DFT results

| Formula | Space group | Case | Functional | Result |
|---|---|---|---|---|
| Au2Ga2ScSr | #164 | 197Au Mössbauer spectrum | r2SCAN | quadrupole splitting ΔE_Q of Au 3.15 mm/s; electric field gradient V_zz at Au 29.7 ×10²¹ V/m²; gold electric field gradient (EFG) asymmetry parameter 0.00 |
| Ba2AuSi3 | Fmmm | 197Au Mössbauer spectrum | r2SCAN | quadrupole splitting ΔE_Q of Au 5.02 mm/s; electric field gradient V_zz at Au 47.3 ×10²¹ V/m²; gold electric field gradient (EFG) asymmetry parameter 0.06 |
| AuCl3Rb4 | #65 | 197Au Mössbauer spectrum | r2SCAN+rVV10 | quadrupole splitting ΔE_Q of Au -0.12 mm/s; electric field gradient V_zz at Au -1.04 ×10²¹ V/m²; gold electric field gradient (EFG) asymmetry parameter 0.88 |
| Al2Ir2Sr | #139 | 193Ir Mössbauer spectrum | r2SCAN | quadrupole splitting ΔE_Q of Ir -1.18 mm/s; electric field gradient V_zz at Ir -7.65 ×10²¹ V/m²; iridium electric field gradient (EFG) asymmetry parameter 0.00 |
| IrRu2W | #63 | 193Ir Mössbauer spectrum | r2SCAN | quadrupole splitting ΔE_Q of Ir -1.39 mm/s; electric field gradient V_zz at Ir -8.96 ×10²¹ V/m²; iridium electric field gradient (EFG) asymmetry parameter 0.21 |
| AlAu4In2Sr2 | #139 | 197Au Mössbauer spectrum | r2SCAN | quadrupole splitting ΔE_Q of Au -2.26 mm/s; electric field gradient V_zz at Au -20.9 ×10²¹ V/m²; gold electric field gradient (EFG) asymmetry parameter 0.33 |
| KSbO3-type Bi3Ir3O11 | - | 193Ir Mössbauer spectrum | r2SCAN | quadrupole splitting ΔE_Q of Ir 2.78 mm/s; electric field gradient V_zz at Ir 16.2 ×10²¹ V/m²; iridium electric field gradient (EFG) asymmetry parameter 0.84 |
| ZrAu2Zn3 | P6/mmm | 197Au Mössbauer spectrum | r2SCAN | quadrupole splitting ΔE_Q of Au -1.11 mm/s; electric field gradient V_zz at Au -10.4 ×10²¹ V/m²; gold electric field gradient (EFG) asymmetry parameter 0.00 |
| C14H13AuCl2N4O2 | #2 | 197Au Mössbauer spectrum | r2SCAN+rVV10 | quadrupole splitting ΔE_Q of Au -1.32 mm/s; electric field gradient V_zz at Au -11.1 ×10²¹ V/m²; gold electric field gradient (EFG) asymmetry parameter 0.89 |
| AlAuHfNi | #164 | 197Au Mössbauer spectrum | r2SCAN | quadrupole splitting ΔE_Q of Au -0.47 mm/s; electric field gradient V_zz at Au -4.47 ×10²¹ V/m²; gold electric field gradient (EFG) asymmetry parameter 0.00 |
| Ba3Pd3Au | C2/m | 197Au Mössbauer spectrum | r2SCAN | quadrupole splitting ΔE_Q of Au 3.32 mm/s; electric field gradient V_zz at Au 31.2 ×10²¹ V/m²; gold electric field gradient (EFG) asymmetry parameter 0.13 |
| TiFe2Ir | P4/mmm | 193Ir Mössbauer spectrum | r2SCAN | quadrupole splitting ΔE_Q of Ir -2.74 mm/s; electric field gradient V_zz at Ir -17.8 ×10²¹ V/m²; iridium electric field gradient (EFG) asymmetry parameter 0.00 |
| Cl6FrIr | #166 | 193Ir Mössbauer spectrum | r2SCAN+rVV10 | quadrupole splitting ΔE_Q of Ir 1.36 mm/s; electric field gradient V_zz at Ir 8.82 ×10²¹ V/m²; iridium electric field gradient (EFG) asymmetry parameter 0.00 |
| Ir3RhY2 | #166 | 193Ir Mössbauer spectrum | r2SCAN | quadrupole splitting ΔE_Q of Ir -3.19 mm/s; electric field gradient V_zz at Ir -20.6 ×10²¹ V/m²; iridium electric field gradient (EFG) asymmetry parameter 0.16 |
| AuBa2Zn3 | #69 | 197Au Mössbauer spectrum | r2SCAN | quadrupole splitting ΔE_Q of Au 3.18 mm/s; electric field gradient V_zz at Au 30.0 ×10²¹ V/m²; gold electric field gradient (EFG) asymmetry parameter 0.09 |
| AuPd6Sn | #12 | 197Au Mössbauer spectrum | r2SCAN | quadrupole splitting ΔE_Q of Au -0.06 mm/s; electric field gradient V_zz at Au -0.53 ×10²¹ V/m²; gold electric field gradient (EFG) asymmetry parameter 0.56 |
| AuY2Zn | #6 | 197Au Mössbauer spectrum | r2SCAN | quadrupole splitting ΔE_Q of Au 3.06 mm/s; electric field gradient V_zz at Au 28.8 ×10²¹ V/m²; gold electric field gradient (EFG) asymmetry parameter 0.05 |
| Al2Ir2Sc | #127 | 193Ir Mössbauer spectrum | r2SCAN | quadrupole splitting ΔE_Q of Ir -4.20 mm/s; electric field gradient V_zz at Ir -27.2 ×10²¹ V/m²; iridium electric field gradient (EFG) asymmetry parameter 0.04 |
| AuBaO6Se2 | #15 | 197Au Mössbauer spectrum | r2SCAN | quadrupole splitting ΔE_Q of Au 2.55 mm/s; electric field gradient V_zz at Au 23.7 ×10²¹ V/m²; gold electric field gradient (EFG) asymmetry parameter 0.30 |
| AuPd3Ta | #12 | 197Au Mössbauer spectrum | r2SCAN | quadrupole splitting ΔE_Q of Au -0.98 mm/s; electric field gradient V_zz at Au -8.43 ×10²¹ V/m²; gold electric field gradient (EFG) asymmetry parameter 0.76 |
| La2Ir3AuGa4 | P-4m2 | 197Au Mössbauer spectrum | r2SCAN | quadrupole splitting ΔE_Q of Au 1.34 mm/s; electric field gradient V_zz at Au 12.6 ×10²¹ V/m²; gold electric field gradient (EFG) asymmetry parameter 0.00 |
| Na3AuO3 | P42/mnm | 197Au Mössbauer spectrum | r2SCAN | quadrupole splitting ΔE_Q of Au 2.34 mm/s; electric field gradient V_zz at Au 21.7 ×10²¹ V/m²; gold electric field gradient (EFG) asymmetry parameter 0.29 |
| F6IrSc | #148 | 193Ir Mössbauer spectrum | r2SCAN | quadrupole splitting ΔE_Q of Ir 0.11 mm/s; electric field gradient V_zz at Ir 0.72 ×10²¹ V/m²; iridium electric field gradient (EFG) asymmetry parameter 0.00 |
| AuGa2La8 | #12 | 197Au Mössbauer spectrum | r2SCAN | quadrupole splitting ΔE_Q of Au 0.74 mm/s; electric field gradient V_zz at Au 6.15 ×10²¹ V/m²; gold electric field gradient (EFG) asymmetry parameter 0.93 |